Relaxed structures from a DFT study of these cases:
- the reaction Si* + F* + C2H6(g) → Si(C2H5)* + HF(g) at a top Si atom (originally bonded to 3 N and 1 F) on β-Si3N4(0001) with 6.0 F and 6.0 NH per nm²
- the reaction Si* + F* + Zn(C2H5)2(g) → Si(C2H5)* + ZnF(C2H5)(g) at a top Si atom (originally bonded to 3 N and 1 F) on β-Si3N4(0001) with 6.0 F and 6.0 NH per nm²
- a top Si atom (originally bonded to 3 N and 1 F) carrying 1 C2H5 (the surface has 1 F fewer) on β-Si3N4(0001) with 6.0 F and 6.0 NH per nm²

They can include metastable forms and reference structures, such as a clean host or a free molecule. Learned potentials proposed many of the starting structures, and made any amorphous part.

A slab (C2F8H32N60Si45), relaxed in r2SCAN+rVV10 with the first 60 atoms held:
147
Lattice="13.1581 0 0 -6.5791 11.3953 0 0 0 27.5" pbc="T T F"
H 10.907 0.976 6
H 6.859 1.361 6
H 1.971 1.461 6
H 4.328 4.775 6
H 0.28 5.159 6
H 8.55 5.26 6
H -2.251 8.573 6
H 6.859 8.958 6
H 1.971 9.058 6
H 4.546 1.866 6.36
H -0.657 2.727 6.36
H 9.269 3.005 6.359
H -2.033 5.664 6.36
H 5.922 6.525 6.36
H 2.689 6.803 6.359
H 4.546 9.463 6.36
H -0.657 10.323 6.36
H -3.89 10.602 6.359
N 8.772 0 7.197
Si 10.487 0.212 7.197
Si 7.731 1.379 7.197
Si 1.52 2.207 7.197
N -0.203 2.392 7.197
N 4.609 2.426 7.197
N 8.752 2.779 7.197
N 2.193 3.798 7.197
Si 3.908 4.011 7.197
Si 1.152 5.177 7.197
Si 8.099 6.006 7.197
N -1.97 6.225 7.197
N 6.376 6.191 7.197
N 2.173 6.577 7.197
N -4.386 7.597 7.197
Si -2.672 7.809 7.197
Si 7.731 8.975 7.197
Si 1.52 9.804 7.197
N -0.203 9.989 7.197
N 4.609 10.023 7.197
N -4.406 10.375 7.197
N 4.386 0 8.649
N 10.985 1.02 8.649
N 1.97 1.372 8.649
N 6.783 1.406 8.649
Si 5.059 1.591 8.649
Si -1.152 2.42 8.649
Si 9.251 3.586 8.649
N -2.193 3.799 8.649
N 4.406 4.818 8.649
N 0.203 5.205 8.649
N 8.549 5.171 8.649
Si -1.52 5.389 8.649
Si 5.427 6.218 8.649
Si 2.672 7.384 8.649
N 4.386 7.597 8.649
N -2.173 8.617 8.649
N 1.97 8.969 8.649
N 6.782 9.003 8.649
Si 5.059 9.188 8.649
Si -1.152 10.017 8.649
Si -3.908 11.183 8.649
N 8.773 -0.001 10.104
Si 10.49 0.203 10.092
Si 7.739 1.383 10.091
Si 1.51 2.203 10.109
N -0.218 2.388 10.103
N 4.621 2.414 10.107
N 8.751 2.793 10.102
N 2.194 3.793 10.102
Si 3.907 4.001 10.09
Si 1.161 5.178 10.09
Si 8.088 6.01 10.092
N -1.963 6.213 10.102
N 6.361 6.189 10.103
N 2.178 6.589 10.102
N -4.386 7.597 10.107
Si -2.669 7.798 10.091
Si 7.741 8.984 10.091
Si 1.512 9.807 10.092
N -0.216 9.983 10.103
N 4.621 10.013 10.104
N -4.398 10.389 10.1
N 10.949 1.031 11.536
N 6.795 1.363 11.537
N 4.367 4.834 11.53
N 0.211 5.17 11.529
N 8.568 5.195 11.536
N -2.202 8.618 11.536
N 1.999 8.993 11.535
N 6.794 8.978 11.537
N 1.984 1.385 11.559
Si 5.078 1.586 11.571
Si -1.162 2.414 11.568
Si 9.241 3.601 11.566
Si -1.502 5.385 11.566
Si 5.415 6.205 11.568
Si 2.665 7.395 11.569
Si 5.076 9.187 11.57
Si -1.158 9.998 11.57
Si -3.911 11.199 11.566
N 10.957 3.801 11.662
N 4.387 7.599 11.674
N -2.189 11.39 11.677
N -0.153 2.383 12.937
N 4.632 2.51 12.943
N 8.687 2.742 12.943
N 6.435 6.154 12.945
N -1.963 6.292 12.947
N 2.103 6.537 12.94
N -0.136 9.944 12.945
N 4.617 10.099 12.946
N -4.438 10.312 12.939
Si 10.468 0.231 12.979
Si 7.733 1.345 12.976
Si 3.88 4.029 12.97
Si 1.151 5.132 12.971
Si 8.121 6.009 12.982
Si -2.691 7.816 12.976
Si 7.732 8.936 12.975
Si 1.552 9.81 12.979
Si 1.543 2.177 13.057
N 2.198 3.791 13.107
N 8.775 7.586 13.138
N 2.197 11.392 13.136
H -3.84 10.441 13.745
H 4.838 2.066 13.828
H -0.643 2.567 13.803
H 9.126 3.029 13.808
H -1.935 5.764 13.81
H 5.967 6.392 13.81
H 2.531 6.826 13.811
H 4.63 9.57 13.809
H -0.601 10.181 13.812
F -2.24 8.672 14.249
F 10.928 1.065 14.261
F 6.772 1.324 14.254
F 4.349 4.855 14.255
F 0.199 5.119 14.253
F 8.615 5.187 14.257
F 6.776 8.929 14.253
F 2.052 8.992 14.254
H 2.95 0.924 14.693
C 1.941 1.347 14.685
H 1.251 0.509 14.809
H 2.538 3.123 15.814
C 1.793 2.327 15.858
H 0.813 2.81 15.865
H 1.907 1.809 16.812

A slab (C2F8H32N60Si45), relaxed in r2SCAN+rVV10 with the first 60 atoms held:
147
Lattice="13.1581 0 0 -6.5791 11.3953 0 0 0 27.5" pbc="T T F"
H 10.907 0.976 6
H 6.859 1.361 6
H 1.971 1.461 6
H 4.328 4.775 6
H 0.28 5.159 6
H 8.55 5.26 6
H -2.251 8.573 6
H 6.859 8.958 6
H 1.971 9.058 6
H 4.546 1.866 6.36
H -0.657 2.727 6.36
H 9.269 3.005 6.359
H -2.033 5.664 6.36
H 5.922 6.525 6.36
H 2.689 6.803 6.359
H 4.546 9.463 6.36
H -0.657 10.323 6.36
H -3.89 10.602 6.359
N 8.772 0 7.197
Si 10.487 0.212 7.197
Si 7.731 1.379 7.197
Si 1.52 2.207 7.197
N -0.203 2.392 7.197
N 4.609 2.426 7.197
N 8.752 2.779 7.197
N 2.193 3.798 7.197
Si 3.908 4.011 7.197
Si 1.152 5.177 7.197
Si 8.099 6.006 7.197
N -1.97 6.225 7.197
N 6.376 6.191 7.197
N 2.173 6.577 7.197
N -4.386 7.597 7.197
Si -2.672 7.809 7.197
Si 7.731 8.975 7.197
Si 1.52 9.804 7.197
N -0.203 9.989 7.197
N 4.609 10.023 7.197
N -4.406 10.375 7.197
N 4.386 0 8.649
N 10.985 1.02 8.649
N 1.97 1.372 8.649
N 6.783 1.406 8.649
Si 5.059 1.591 8.649
Si -1.152 2.42 8.649
Si 9.251 3.586 8.649
N -2.193 3.799 8.649
N 4.406 4.818 8.649
N 0.203 5.205 8.649
N 8.549 5.171 8.649
Si -1.52 5.389 8.649
Si 5.427 6.218 8.649
Si 2.672 7.384 8.649
N 4.386 7.597 8.649
N -2.173 8.617 8.649
N 1.97 8.969 8.649
N 6.782 9.003 8.649
Si 5.059 9.188 8.649
Si -1.152 10.017 8.649
Si -3.908 11.183 8.649
N 8.773 -0.001 10.104
Si 10.49 0.203 10.092
Si 7.739 1.383 10.091
Si 1.51 2.203 10.109
N -0.218 2.388 10.103
N 4.62 2.414 10.107
N 8.751 2.793 10.102
N 2.193 3.793 10.102
Si 3.907 4.001 10.09
Si 1.161 5.178 10.09
Si 8.088 6.01 10.092
N -1.963 6.213 10.102
N 6.361 6.189 10.103
N 2.178 6.589 10.102
N -4.386 7.597 10.107
Si -2.669 7.798 10.091
Si 7.741 8.985 10.091
Si 1.512 9.807 10.092
N -0.216 9.983 10.103
N 4.621 10.013 10.104
N -4.398 10.389 10.1
N 10.949 1.031 11.536
N 6.795 1.363 11.536
N 4.366 4.834 11.529
N 0.211 5.17 11.529
N 8.568 5.195 11.536
N -2.202 8.618 11.536
N 1.999 8.993 11.535
N 6.795 8.978 11.537
N 1.984 1.385 11.559
Si 5.078 1.586 11.571
Si -1.162 2.414 11.567
Si 9.241 3.601 11.566
Si -1.502 5.385 11.566
Si 5.415 6.205 11.568
Si 2.665 7.395 11.569
Si 5.076 9.187 11.57
Si -1.158 9.998 11.569
Si -3.911 11.199 11.566
N 10.957 3.801 11.662
N 4.387 7.599 11.674
N -2.189 11.39 11.676
N -0.153 2.384 12.937
N 4.633 2.51 12.943
N 8.687 2.742 12.943
N 6.435 6.154 12.945
N -1.962 6.291 12.947
N 2.103 6.537 12.94
N -0.136 9.944 12.945
N 4.617 10.099 12.946
N -4.437 10.312 12.939
Si 10.469 0.231 12.979
Si 7.733 1.345 12.976
Si 3.88 4.028 12.97
Si 1.151 5.132 12.971
Si 8.121 6.009 12.982
Si -2.691 7.816 12.976
Si 7.732 8.937 12.975
Si 1.552 9.81 12.979
Si 1.542 2.177 13.057
N 2.198 3.791 13.107
N 8.775 7.586 13.138
N 2.197 11.392 13.136
H -3.838 10.44 13.745
H 4.845 2.069 13.828
H -0.643 2.57 13.803
H 9.127 3.028 13.808
H -1.936 5.764 13.81
H 5.967 6.393 13.81
H 2.531 6.826 13.811
H 4.631 9.57 13.809
H -0.601 10.181 13.812
F -2.24 8.672 14.249
F 10.928 1.065 14.261
F 6.772 1.324 14.254
F 4.349 4.855 14.255
F 0.199 5.119 14.252
F 8.615 5.187 14.257
F 6.776 8.93 14.253
F 2.052 8.992 14.254
H 2.955 0.937 14.695
C 1.94 1.347 14.685
H 1.261 0.5 14.805
H 2.492 3.142 15.809
C 1.776 2.321 15.861
H 0.78 2.771 15.879
H 1.918 1.807 16.812

A slab (C2F8H32N60Si45), relaxed in r2SCAN+rVV10 with the first 60 atoms held:
147
Lattice="13.1581 0 0 -6.5791 11.3953 0 0 0 27.5" pbc="T T F"
H 10.907 0.976 6
H 6.859 1.361 6
H 1.971 1.461 6
H 4.328 4.775 6
H 0.28 5.159 6
H 8.55 5.26 6
H -2.251 8.573 6
H 6.859 8.958 6
H 1.971 9.058 6
H 4.546 1.866 6.36
H -0.657 2.727 6.36
H 9.269 3.005 6.359
H -2.033 5.664 6.36
H 5.922 6.525 6.36
H 2.689 6.803 6.359
H 4.546 9.463 6.36
H -0.657 10.323 6.36
H -3.89 10.602 6.359
N 8.772 0 7.197
Si 10.487 0.212 7.197
Si 7.731 1.379 7.197
Si 1.52 2.207 7.197
N -0.203 2.392 7.197
N 4.609 2.426 7.197
N 8.752 2.779 7.197
N 2.193 3.798 7.197
Si 3.908 4.011 7.197
Si 1.152 5.177 7.197
Si 8.099 6.006 7.197
N -1.97 6.225 7.197
N 6.376 6.191 7.197
N 2.173 6.577 7.197
N -4.386 7.597 7.197
Si -2.672 7.809 7.197
Si 7.731 8.975 7.197
Si 1.52 9.804 7.197
N -0.203 9.989 7.197
N 4.609 10.023 7.197
N -4.406 10.375 7.197
N 4.386 0 8.649
N 10.985 1.02 8.649
N 1.97 1.372 8.649
N 6.783 1.406 8.649
Si 5.059 1.591 8.649
Si -1.152 2.42 8.649
Si 9.251 3.586 8.649
N -2.193 3.799 8.649
N 4.406 4.818 8.649
N 0.203 5.205 8.649
N 8.549 5.171 8.649
Si -1.52 5.389 8.649
Si 5.427 6.218 8.649
Si 2.672 7.384 8.649
N 4.386 7.597 8.649
N -2.173 8.617 8.649
N 1.97 8.969 8.649
N 6.782 9.003 8.649
Si 5.059 9.188 8.649
Si -1.152 10.017 8.649
Si -3.908 11.183 8.649
N 8.773 -0.001 10.104
Si 10.489 0.203 10.092
Si 7.739 1.383 10.091
Si 1.511 2.203 10.11
N -0.218 2.386 10.104
N 4.619 2.414 10.106
N 8.752 2.793 10.103
N 2.193 3.793 10.1
Si 3.906 4.001 10.09
Si 1.161 5.178 10.09
Si 8.089 6.01 10.091
N -1.963 6.212 10.103
N 6.362 6.19 10.103
N 2.178 6.589 10.102
N -4.387 7.598 10.106
Si -2.67 7.797 10.09
Si 7.741 8.985 10.09
Si 1.512 9.807 10.091
N -0.217 9.984 10.104
N 4.62 10.013 10.104
N -4.399 10.389 10.101
N 10.947 1.031 11.535
N 6.792 1.362 11.535
N 4.367 4.836 11.527
N 0.211 5.169 11.528
N 8.571 5.195 11.535
N -2.204 8.619 11.536
N 1.998 8.993 11.534
N 6.794 8.979 11.535
N 1.983 1.385 11.561
Si 5.076 1.586 11.571
Si -1.159 2.41 11.571
Si 9.243 3.6 11.567
Si -1.502 5.384 11.567
Si 5.416 6.206 11.567
Si 2.666 7.395 11.57
Si 5.076 9.189 11.571
Si -1.16 9.998 11.569
Si -3.914 11.199 11.568
N 10.96 3.799 11.668
N 4.387 7.6 11.676
N -2.191 11.389 11.678
N -0.15 2.367 12.946
N 4.634 2.512 12.941
N 8.684 2.741 12.942
N 6.437 6.152 12.943
N -1.96 6.293 12.947
N 2.102 6.538 12.94
N -0.139 9.941 12.945
N 4.618 10.103 12.948
N -4.448 10.32 12.944
Si 10.461 0.233 12.976
Si 7.729 1.345 12.975
Si 3.88 4.03 12.967
Si 1.153 5.131 12.968
Si 8.123 6.009 12.981
Si -2.69 7.816 12.976
Si 7.73 8.935 12.974
Si 1.548 9.808 12.978
Si 1.547 2.172 13.066
N 2.199 3.791 13.096
N -4.382 7.588 13.136
N 2.192 11.39 13.132
H -3.841 10.445 13.745
H 4.856 2.079 13.827
H -0.637 2.587 13.805
H 9.123 3.027 13.808
H -1.933 5.766 13.811
H 5.97 6.396 13.808
H 2.532 6.825 13.811
H 4.628 9.573 13.81
H -0.604 10.178 13.813
F 0.2 5.11 14.25
F -2.243 8.674 14.249
F 6.762 8.901 14.243
F 10.904 1.077 14.257
F 6.769 1.323 14.254
F 4.349 4.857 14.251
F 8.619 5.189 14.255
F 2.051 8.993 14.254
H 3.003 0.972 14.693
C 2.008 1.427 14.727
H 0.006 0.563 15.008
H 2.155 2.337 15.321
C 1.002 0.514 15.449
H -5.279 10.864 15.425
H 0.911 0.797 16.498

A slab (C2F8H32N60Si45), relaxed in r2SCAN+rVV10 with the first 60 atoms held:
147
Lattice="13.1581 0 0 -6.5791 11.3953 0 0 0 27.5" pbc="T T F"
H 10.907 0.976 6
H 6.859 1.361 6
H 1.971 1.461 6
H 4.328 4.775 6
H 0.28 5.159 6
H 8.55 5.26 6
H -2.251 8.573 6
H 6.859 8.958 6
H 1.971 9.058 6
H 4.546 1.866 6.36
H -0.657 2.727 6.36
H 9.269 3.005 6.359
H -2.033 5.664 6.36
H 5.922 6.525 6.36
H 2.689 6.803 6.359
H 4.546 9.463 6.36
H -0.657 10.323 6.36
H -3.89 10.602 6.359
N 8.772 0 7.197
Si 10.487 0.212 7.197
Si 7.731 1.379 7.197
Si 1.52 2.207 7.197
N -0.203 2.392 7.197
N 4.609 2.426 7.197
N 8.752 2.779 7.197
N 2.193 3.798 7.197
Si 3.908 4.011 7.197
Si 1.152 5.177 7.197
Si 8.099 6.006 7.197
N -1.97 6.225 7.197
N 6.376 6.191 7.197
N 2.173 6.577 7.197
N -4.386 7.597 7.197
Si -2.672 7.809 7.197
Si 7.731 8.975 7.197
Si 1.52 9.804 7.197
N -0.203 9.989 7.197
N 4.609 10.023 7.197
N -4.406 10.375 7.197
N 4.386 0 8.649
N 10.985 1.02 8.649
N 1.97 1.372 8.649
N 6.783 1.406 8.649
Si 5.059 1.591 8.649
Si -1.152 2.42 8.649
Si 9.251 3.586 8.649
N -2.193 3.799 8.649
N 4.406 4.818 8.649
N 0.203 5.205 8.649
N 8.549 5.171 8.649
Si -1.52 5.389 8.649
Si 5.427 6.218 8.649
Si 2.672 7.384 8.649
N 4.386 7.597 8.649
N -2.173 8.617 8.649
N 1.97 8.969 8.649
N 6.782 9.003 8.649
Si 5.059 9.188 8.649
Si -1.152 10.017 8.649
Si -3.908 11.183 8.649
N 8.772 0.001 10.105
Si 10.489 0.204 10.093
Si 7.737 1.385 10.092
Si 1.513 2.202 10.115
N -0.216 2.384 10.104
N 4.618 2.413 10.107
N 8.752 2.794 10.103
N 2.194 3.793 10.099
Si 3.907 4 10.089
Si 1.161 5.178 10.089
Si 8.09 6.009 10.092
N -1.967 6.211 10.102
N 6.363 6.189 10.103
N 2.178 6.589 10.102
N -4.387 7.598 10.107
Si -2.671 7.797 10.09
Si 7.739 8.984 10.09
Si 1.512 9.808 10.091
N -0.216 9.983 10.103
N 4.618 10.013 10.103
N -4.402 10.39 10.097
N 10.948 1.03 11.537
N 6.79 1.367 11.538
N 4.372 4.832 11.527
N 0.206 5.172 11.524
N 8.572 5.194 11.537
N -2.203 8.617 11.536
N 1.999 8.996 11.534
N 6.789 8.975 11.533
N 1.992 1.386 11.572
Si 5.072 1.583 11.572
Si -1.154 2.406 11.572
Si 9.245 3.599 11.569
Si -1.505 5.383 11.566
Si 5.416 6.206 11.566
Si 2.663 7.397 11.569
Si 5.072 9.186 11.568
Si -1.158 9.996 11.568
Si -3.912 11.198 11.561
N 10.963 3.795 11.671
N 4.385 7.598 11.673
N -2.19 11.385 11.674
N -0.141 2.348 12.944
N 4.608 2.5 12.944
N 8.685 2.742 12.945
N 6.436 6.153 12.944
N -1.965 6.291 12.947
N 2.095 6.547 12.94
N -0.137 9.942 12.945
N 4.612 10.097 12.946
N -4.45 10.318 12.926
Si 10.466 0.23 12.98
Si 7.729 1.347 12.977
Si 3.873 4.03 12.963
Si 1.147 5.14 12.963
Si 8.122 6.01 12.981
Si -2.692 7.815 12.975
Si 7.728 8.938 12.97
Si 1.55 9.811 12.979
Si 1.562 2.175 13.083
N 2.191 3.805 13.075
N 8.773 7.589 13.136
N 2.194 11.393 13.136
H -3.824 10.421 13.714
H 4.813 2.056 13.83
H -0.636 2.55 13.803
H 9.127 3.026 13.81
H -1.94 5.762 13.81
H 5.967 6.39 13.81
H 2.517 6.839 13.813
H 4.628 9.568 13.809
H -0.603 10.178 13.812
F 0.197 5.113 14.247
F -2.245 8.676 14.247
F 10.922 1.063 14.263
F 6.766 1.327 14.253
F 4.344 4.848 14.253
F 8.616 5.19 14.257
F 6.775 8.929 14.251
F 2.051 8.996 14.255
C 1.977 1.656 14.864
H 3.535 0.131 15.07
H 2.599 2.498 15.182
H 1.008 1.851 15.348
H -4.685 10.934 15.419
C 2.561 0.396 15.496
H 2.733 0.571 16.56
